amorphous InGaO_x (In/Ga = 1/2), O atom (bonded to 2 In and 1 Ga; 3.10 Å from the defect) at an O vacancy holding one H (charge +1; as H on metal; the missing O was bonded to 1 In and 2 Ga; nearest metals Ga at 1.7 Å, In at 2.0 Å, Ga at 2.6 Å, Ga at 3.3 Å and In at 3.4 Å) by r2SCAN (remark: such values missed their lab check; a learned potential made the glass) → ¹⁷O NMR quadrupolar coupling parameter C_Q 5.21 MHz, asymmetry parameter η of the electric field gradient tensor 0.53
amorphous InZnO_x (In/Zn = 1/5), O atom (bonded to 1 In and 3 Zn; 3.33 Å from the defect) at an O vacancy (charge +2; the missing O was bonded to 4 Zn; nearest metals Zn at 2.1 Å, Zn at 2.4 Å, Zn at 2.5 Å, Zn at 3.1 Å and Zn at 3.2 Å) by r2SCAN (remark: such values missed their lab check; a learned potential made the glass; includes a lasting rearrangement of the glass) → ¹⁷O NMR quadrupolar coupling parameter C_Q 1.37 MHz, asymmetry parameter η of the electric field gradient tensor 0.26
a-InGaZnO (In:Ga:Zn = 2:3:1), O atom (bonded to 1 In, 1 Ga and 1 Zn; 2.74 Å from the defect) at interstitial H (charge -1; as H on metal; nearest metals Zn at 1.6 Å, Zn at 1.8 Å, In at 2.6 Å, Ga at 3.1 Å and Ga at 3.4 Å) by HSE06 on r2SCAN geometries (remark: such values missed their lab check; a learned potential made the glass; usually not the lowest form at this charge; includes a lasting rearrangement of the glass) → ¹⁷O NMR quadrupolar coupling parameter C_Q 5.46 MHz
amorphous In-Zn oxide (In:Zn = 1:2), O atom (bonded to 1 In and 4 Zn; 3.18 Å from the defect) at an O vacancy (charge +2; the missing O was bonded to 2 In and 2 Zn; nearest metals In at 2.2 Å, Zn at 2.2 Å, In at 2.3 Å, Zn at 2.8 Å and Zn at 3.4 Å) by r2SCAN (remark: such values missed their lab check; a learned potential made the glass) → ¹⁷O NMR quadrupolar coupling parameter C_Q -1.76 MHz, asymmetry parameter η of the electric field gradient tensor 0.66
amorphous InGaO_x (In/Ga = 1/1), O atom (bonded to 2 In and 1 Ga; 2.70 Å from the defect) at an O vacancy holding one H (charge +1; as H on metal; the missing O was bonded to 1 In and 2 Ga; nearest metals Ga at 1.9 Å, In at 2.3 Å, Ga at 2.8 Å, In at 3.5 Å and In at 3.6 Å) by LAK on r2SCAN geometries (remark: such values missed their lab check; a learned potential made the glass) → ¹⁷O NMR quadrupolar coupling parameter C_Q 5.33 MHz
amorphous GaZnO_x (Ga/Zn = 1/5), O atom (bonded to 4 Zn; 2.76 Å from the defect) at interstitial H (charge -1; as H on metal; nearest metals Zn at 1.7 Å, Zn at 1.7 Å, Zn at 2.2 Å, Zn at 2.8 Å and Zn at 3.4 Å) by r2SCAN (remark: such values missed their lab check; a learned potential made the glass; usually not the lowest form at this charge) → ¹⁷O NMR quadrupolar coupling parameter C_Q -1.83 MHz, asymmetry parameter η of the electric field gradient tensor 0.79
a-InGaZnO (In:Ga:Zn = 1:4:1), O atom (bonded to 2 In and 2 Ga at 1.85 to 2.20 Å), quenched structure 6, no defects by LAK on r2SCAN geometries (remark: such values missed their lab check; a learned potential made the glass) → ¹⁷O NMR quadrupolar coupling parameter C_Q 3.56 MHz
amorphous In-Ga oxide (In:Ga = 3:1), O atom (bonded to 4 In; 3.36 Å from the defect) at two interstitial H from a split H2 (charge 0; as one H on metal and a hydroxyl; the metals nearest to either H are In at 1.9 Å, In at 2.4 Å, Ga at 2.4 Å, In at 2.5 Å and In at 2.9 Å) by LAK on r2SCAN geometries (remark: such values missed their lab check; a learned potential made the glass; the sign means little, as η is near 1) → ¹⁷O NMR quadrupolar coupling parameter C_Q -2.01 MHz
amorphous In-Ga-Zn oxide (In:Ga:Zn = 3:2:1), O atom (bonded to 3 In and 1 Ga; 2.94 Å from the defect) at interstitial H (charge -1; as H on metal; nearest metals In at 1.8 Å, Ga at 2.5 Å, Zn at 2.7 Å, In at 3.0 Å and Ga at 3.1 Å) by HSE06 on r2SCAN geometries (remark: such values missed their lab check; a learned potential made the glass; usually not the lowest form at this charge) → ¹⁷O NMR quadrupolar coupling parameter C_Q 1.08 MHz
amorphous InZnO_x (In/Zn = 5/1), O atom (bonded to 3 In; to 4 In without the defect; 2.89 Å from the defect) at an O vacancy holding two H (charge 0; as two H on metals; the missing O was bonded to 2 In and 1 Zn; nearest metals Zn at 1.9 Å, In at 2.2 Å, In at 2.4 Å, Zn at 3.2 Å and In at 3.4 Å) by r2SCAN (remark: such values missed their lab check; a learned potential made the glass; the structure isn't a minimum in HSE06) → ¹⁷O NMR quadrupolar coupling parameter C_Q 4.22 MHz, asymmetry parameter η of the electric field gradient tensor 0.50
a-InGaZnO (In:Ga:Zn = 10:1:1), O atom (bonded to 3 In and 1 Ga; 2.98 Å from the defect) at interstitial H (charge +1; as a hydroxyl; nearest metals Zn at 2.5 Å, In at 2.7 Å, In at 2.8 Å, In at 2.8 Å and In at 3.4 Å) by LAK on r2SCAN geometries (remark: such values missed their lab check; a learned potential made the glass) → ¹⁷O NMR quadrupolar coupling parameter C_Q -2.21 MHz
a-InGaZnO (In:Ga:Zn = 1:1:2), O atom (neighbours Zn at 1.96 Å (which has 3 O), Ga at 2.03 Å (3 O), In at 2.13 Å (5 O), Zn at 2.19 Å (4 O); 2.96 Å from the defect) at an O vacancy (charge 0; the missing O was bonded to 2 In, 1 Ga and 1 Zn; nearest metals Ga at 1.6 Å, In at 1.9 Å, Zn at 2.3 Å, In at 2.7 Å and Ga at 3.0 Å) by HSE06 on r2SCAN geometries (remark: such values missed their lab check; a learned potential made the glass; includes a lasting rearrangement of the glass; the sign means little, as η is near 1) → ¹⁷O NMR quadrupolar coupling parameter C_Q 3.58 MHz, asymmetry parameter η of the electric field gradient tensor 0.92
amorphous GaZnO_x (Ga/Zn = 1/2), O atom (bonded to 2 Ga and 1 Zn; 1.77 Å from the defect) at interstitial H (charge -1; as a hydroxyl; nearest metals Zn at 2.4 Å, Ga at 2.6 Å, Zn at 2.6 Å, Ga at 2.6 Å and Zn at 3.0 Å) by LAK on r2SCAN geometries (remark: such values missed their lab check; a learned potential made the glass; metals trap two of the electrons, and in HSE06 such forms are almost never as stable as charge +1) → ¹⁷O NMR quadrupolar coupling parameter C_Q 4.01 MHz
a-InGaZnO (In:Ga:Zn = 4:1:1), O atom (bonded to 2 In and 1 Ga; 3.10 Å from the defect) at an O vacancy (charge 0; the missing O was bonded to 3 In and 1 Zn; nearest metals In at 1.9 Å, In at 2.2 Å, Zn at 2.5 Å, In at 2.6 Å and Ga at 3.2 Å) by r2SCAN (remark: such values missed their lab check; a learned potential made the glass) → ¹⁷O NMR quadrupolar coupling parameter C_Q 3.77 MHz, asymmetry parameter η of the electric field gradient tensor 0.33
amorphous InGaZnO$_{4}$ with a low mass density of 4.75 g cm⁻³, O atom (bonded to 2 In, 1 Ga and 1 Zn; to 1 In, 1 Ga and 1 Zn without the defect; 3.09 Å from the defect) at an O vacancy (charge 0; the missing O was bonded to 2 In and 1 Ga; nearest metals Ga at 1.4 Å, In at 2.0 Å, In at 2.0 Å, Ga at 3.1 Å and Zn at 3.1 Å) by LAK on r2SCAN geometries (remark: such values missed their lab check; a learned potential made the glass) → ¹⁷O NMR quadrupolar coupling parameter C_Q -2.93 MHz
amorphous In-Zn oxide (In:Zn = 2:1), O atom (bonded to 1 In and 2 Zn; to 3 In and 1 Zn without the defect; 3.70 Å from the defect) at an O vacancy (charge +2; the missing O was bonded to 1 In and 3 Zn; nearest metals Zn at 1.9 Å, Zn at 2.3 Å, Zn at 2.4 Å, In at 2.5 Å and In at 3.3 Å) by HSE06 on r2SCAN geometries (remark: such values missed their lab check; a learned potential made the glass) → ¹⁷O NMR quadrupolar coupling parameter C_Q 4.97 MHz
amorphous InGaO_x (In/Ga = 2/1), O atom (of a hydroxyl; neighbours In at 2.13 Å (which has 6 O), In at 2.29 Å (6 O), In at 2.31 Å (5 O); H at 0.989 Å; 0.99 Å from the defect) at interstitial H (charge +1; as a hydroxyl; nearest metals In at 2.3 Å, In at 2.6 Å, In at 2.7 Å, In at 2.7 Å and Ga at 3.0 Å) by HSE06 on r2SCAN geometries (remark: such values missed their lab check; a learned potential made the glass; the sign means little, as η is near 1) → ¹⁷O NMR quadrupolar coupling parameter C_Q 4.14 MHz, asymmetry parameter η of the electric field gradient tensor 0.99
Ga$_{2}$O$_{3}$ in the amorphous state, O atom (bonded to 3 Ga; 2.91 Å from the defect) (the lower in coupling of 2 such) at interstitial H (charge -1; as H on metal; nearest metals Ga at 1.5 Å, Ga at 2.5 Å, Ga at 2.8 Å, Ga at 3.2 Å and Ga at 3.4 Å) by HSE06 on r2SCAN geometries (remark: such values missed their lab check; a learned potential made the glass; usually not the lowest form at this charge) → ¹⁷O NMR quadrupolar coupling parameter C_Q 5.39 MHz
amorphous InGaO_x (In/Ga = 1/5), O atom (bonded to 3 Ga; 4.00 Å from the defect) at an O vacancy (charge 0; the missing O was bonded to 1 In and 2 Ga; nearest metals Ga at 1.6 Å, Ga at 2.1 Å, In at 2.2 Å, Ga at 3.0 Å and Ga at 3.3 Å) by LAK on r2SCAN geometries (remark: such values missed their lab check; a learned potential made the glass) → ¹⁷O NMR quadrupolar coupling parameter C_Q 5.76 MHz
a-InGaZnO (In:Ga:Zn = 1:3:6), O atom (bonded to 2 In and 2 Zn at 1.97 to 2.37 Å), quenched structure 6, no defects by LAK on r2SCAN geometries (remark: such values missed their lab check; a learned potential made the glass) → ¹⁷O NMR quadrupolar coupling parameter C_Q -1.55 MHz
amorphous GaZnO_x (Ga/Zn = 5/1), O atom (neighbours Ga at 1.89 Å (which has 4 O), Ga at 1.93 Å (4 O), Ga at 2.07 Å (4 O); 3.15 Å from the defect) at an O vacancy (charge +2; the missing O was bonded to 2 Ga and 2 Zn; nearest metals Ga at 2.2 Å, Ga at 2.4 Å, Zn at 2.5 Å, Zn at 2.8 Å and Ga at 3.4 Å) by r2SCAN (remark: such values missed their lab check; a learned potential made the glass) → ¹⁷O NMR quadrupolar coupling parameter C_Q 6.08 MHz, asymmetry parameter η of the electric field gradient tensor 0.45
amorphous Ga-Zn oxide (Ga:Zn = 2:1), O atom (neighbours Zn at 1.92 Å (which has 4 O), Zn at 2.00 Å (4 O), Ga at 2.04 Å (5 O), Ga at 2.05 Å (5 O); 3.74 Å from the defect) at interstitial H (charge -1; as H on metal; nearest metals Ga at 1.5 Å, Ga at 2.6 Å, Ga at 2.8 Å, Ga at 3.1 Å and Zn at 3.1 Å) by HSE06 on r2SCAN geometries (remark: such values missed their lab check; a learned potential made the glass; usually not the lowest form at this charge; includes a lasting rearrangement of the glass) → ¹⁷O NMR quadrupolar coupling parameter C_Q -2.11 MHz, asymmetry parameter η of the electric field gradient tensor 0.72
a-InGaZnO (In:Ga:Zn = 1:2:1), O atom (bonded to 3 Ga; 3.23 Å from the defect) at interstitial H (charge -1; as a hydroxyl; nearest metals Ga at 2.5 Å, In at 2.7 Å, In at 3.0 Å, Ga at 3.1 Å and Zn at 3.1 Å) by LAK on r2SCAN geometries (remark: such values missed their lab check; a learned potential made the glass; it may ionize in a larger cell; metals trap two of the electrons, and in HSE06 such forms are almost never as stable as charge +1) → ¹⁷O NMR quadrupolar coupling parameter C_Q 4.42 MHz
amorphous Ga-Zn oxide (Ga:Zn = 1:1), O atom (bonded to 1 Ga and 2 Zn; 3.64 Å from the defect) at an O vacancy (charge +2; the missing O was bonded to 3 Ga; nearest metals Ga at 1.8 Å, Ga at 2.2 Å, Ga at 2.5 Å, Zn at 2.9 Å and Zn at 3.8 Å) by LAK on r2SCAN geometries (remark: such values missed their lab check; a learned potential made the glass; includes a lasting rearrangement of the glass) → ¹⁷O NMR quadrupolar coupling parameter C_Q 5.25 MHz
a-InGaZnO (In:Ga:Zn = 2:1:2), O atom (bonded to 2 In, 1 Ga and 1 Zn; 3.35 Å from the defect) at an O vacancy holding two H (charge +2; as one H on metal and a hydroxyl; the missing O was bonded to 3 In and 1 Zn; nearest metals Zn at 1.9 Å, In at 2.1 Å, In at 2.2 Å, Ga at 3.7 Å and In at 3.8 Å) by r2SCAN (remark: such values missed their lab check; a learned potential made the glass) → ¹⁷O NMR quadrupolar coupling parameter C_Q -3.73 MHz, asymmetry parameter η of the electric field gradient tensor 0.52
In$_{2}$O$_{3}$ in the amorphous state, O atom (bonded to 4 In; 3.42 Å from the defect) at an O vacancy holding one H (charge -1; as H on metal; the missing O was bonded to 3 In; nearest metals In at 1.7 Å, In at 1.9 Å, In at 2.2 Å, In at 3.3 Å and In at 3.7 Å) by HSE06 on r2SCAN geometries (remark: such values missed their lab check; a learned potential made the glass; the structure isn't a minimum in HSE06; it may ionize in a larger cell; metals trap two of the electrons, and in HSE06 such forms are almost never as stable as charge +1) → ¹⁷O NMR quadrupolar coupling parameter C_Q -1.30 MHz
amorphous InZnO_x (In/Zn = 1/3), O atom (bonded to 2 In and 2 Zn; 2.86 Å from the defect) at an O vacancy holding one H (charge -1; as H on metal; the missing O was bonded to 2 In and 2 Zn; nearest metals Zn at 1.9 Å, In at 1.9 Å, Zn at 2.1 Å, In at 2.4 Å and Zn at 2.7 Å) by LAK on r2SCAN geometries (remark: such values missed their lab check; a learned potential made the glass; it may ionize in a larger cell; metals trap two of the electrons, and in HSE06 such forms are almost never as stable as charge +1) → ¹⁷O NMR quadrupolar coupling parameter C_Q 2.04 MHz
a-InGaZnO (In:Ga:Zn = 1:3:2), O atom (neighbours Ga at 1.87 Å (which has 4 O), Ga at 2.05 Å (3 O), In at 2.23 Å (6 O), In at 2.23 Å (6 O); 3.35 Å from the defect) at an O vacancy holding one H (charge -1; as H on metal; the missing O was bonded to 2 Ga and 1 Zn; nearest metals Ga at 1.6 Å, Zn at 1.7 Å, Ga at 1.9 Å, Ga at 2.9 Å and Zn at 3.4 Å) by HSE06 on r2SCAN geometries (remark: such values missed their lab check; a learned potential made the glass; it may ionize in a larger cell; metals trap two of the electrons, and in HSE06 such forms are almost never as stable as charge +1) → ¹⁷O NMR quadrupolar coupling parameter C_Q -2.09 MHz, asymmetry parameter η of the electric field gradient tensor 0.54
a-InGaZnO (In:Ga:Zn = 5:1:3), O atom (bonded to 2 In and 2 Zn at 1.99 to 2.27 Å) (the higher in coupling of 2 such), quenched structure 5, no defects by r2SCAN with semicore states (remark: such values missed their lab check; a learned potential made the glass) → ¹⁷O NMR quadrupolar coupling parameter C_Q 1.80 MHz
amorphous InZnO_x (In/Zn = 1/1), O atom (bonded to 1 In and 2 Zn; 2.63 Å from the defect) at interstitial H (charge -1; as a hydroxyl; nearest metals Zn at 2.6 Å, Zn at 2.6 Å, In at 2.7 Å, In at 2.7 Å and Zn at 3.0 Å) by LAK on r2SCAN geometries (remark: such values missed their lab check; a learned potential made the glass; it may ionize in a larger cell; metals trap two of the electrons, and in HSE06 such forms are almost never as stable as charge +1; includes a lasting rearrangement of the glass) → ¹⁷O NMR quadrupolar coupling parameter C_Q 4.23 MHz
amorphous In-Ga-Zn oxide (In:Ga:Zn = 1:1:4), O atom (bonded to 1 In, 1 Ga and 2 Zn; 3.47 Å from the defect) at an O vacancy with one H 4.2 Å away (charge -1; as H on metal; the missing O was bonded to 4 Zn; the metals nearest to the vacant site are Zn at 1.5 Å, Zn at 1.7 Å, In at 2.1 Å, Zn at 2.7 Å and Zn at 3.3 Å) by HSE06 on r2SCAN geometries (remark: such values missed their lab check; a learned potential made the glass; it may ionize in a larger cell; metals trap two of the electrons, and in HSE06 such forms are almost never as stable as charge +1) → ¹⁷O NMR quadrupolar coupling parameter C_Q 2.56 MHz
a-InGaZnO (In:Ga:Zn = 5:1:6), O atom (bonded to 2 In and 1 Zn at 1.92 to 2.07 Å), quenched structure 5, no defects by LAK on r2SCAN geometries (remark: such values missed their lab check; a learned potential made the glass) → ¹⁷O NMR quadrupolar coupling parameter C_Q 3.51 MHz